Within the study of doping limits (r²SCAN, against HSE06's band edges), IrY3O6 (R-3, No. 148) is found to have a n-type doping limit below the conduction-band bottom of 2.89 eV and a p-type doping limit above the valence-band top of -1.16 eV.

Within the study of doping limits (r²SCAN+rVV10, against HSE06's band edges), GaCd2CuSe4 (I-42m, No. 121) is found to have a n-type doping limit below the conduction-band bottom of 0.15 eV and a p-type doping limit above the valence-band top of 0.42 eV.

Within the study of doping limits (r²SCAN, against HSE06's band edges), ordered CdTe0.8S0.2 (R3m, No. 160) is found to have a n-type doping limit below the conduction-band bottom of -0.62 eV, a p-type doping limit above the valence-band top of -0.19 eV and a lower doping limit of -0.62 eV.

Al2Si2O7 (C2/c) was studied in the study of doping limits (r²SCAN, against HSE06's band edges), where its n-type doping limit below the conduction-band bottom equals 1.58 eV and its p-type doping limit above the valence-band top equals 1.21 eV.

Within the study of doping limits (r²SCAN, against HSE06's band edges), MgZnTi2O6 (R3) is found to have a n-type doping limit below the conduction-band bottom of 0.746 eV and a p-type doping limit above the valence-band top of 2.16 eV.

ThCu2Ba2S5 (C2/m, No. 12) was studied in the study of doping limits (r²SCAN+rVV10, against HSE06's band edges), where its n-type doping limit below the conduction-band bottom equals 0.064 eV and its p-type doping limit above the valence-band top equals -0.25 eV.

CdGeSbAs (Cc, No. 9) was studied in the study of doping limits (r²SCAN+rVV10, against HSE06's band edges), where its n-type doping limit below the conduction-band bottom equals -0.38 eV and its p-type doping limit above the valence-band top equals -0.36 eV.

Cu2Al2Te3Se (C2) was studied in the study of doping limits (r²SCAN+rVV10, against HSE06's band edges), where its n-type doping limit below the conduction-band bottom equals 1.195 eV and its p-type doping limit above the valence-band top equals -0.22 eV.

WZnO4 (P2/c, No. 13) was studied in the study of doping limits (r²SCAN, against HSE06's band edges), where its n-type doping limit below the conduction-band bottom equals 0.01 eV and its p-type doping limit above the valence-band top equals 1.57 eV.

PSBr (P21/c) was studied in the study of doping limits (r²SCAN+rVV10, against HSE06's band edges), where its n-type doping limit below the conduction-band bottom equals 0.62 eV.

InCd2AgS4 (I-42m, No. 121) was studied in the study of doping limits (r²SCAN+rVV10, against HSE06's band edges), where its n-type doping limit below the conduction-band bottom equals 0.26 eV and its p-type doping limit above the valence-band top equals 0.67 eV.

Bi14Te13S8 (R3, No. 146) was studied in the study of doping limits (r²SCAN+rVV10, against HSE06's band edges), where its n-type doping limit below the conduction-band bottom equals -0.28 eV.